Within r²SCAN, an O atom (bonded to 1 In, 2 Ga and 1 Zn at 1.87 to 2.24 Å) in a-InGaZnO4 obtained at a quenching rate of 3 K ps⁻¹ (defect-free, quenched sample 8) (remark: such values missed their lab check; a learned potential made the glass) is found to have a quadrupole coupling C_Q of ¹⁷O of -2.03 MHz and a field-gradient asymmetry η of 0.72.

A Na_i-B_Si pair in α-quartz silicon dioxide [P3_221] (charge 0, C1 symmetry, local vibrational mode: the 2nd highest of 3, in a phonon gap) was studied in r²SCAN, where its angle of the motion from the c axis (for the defect's B) equals 38 degrees.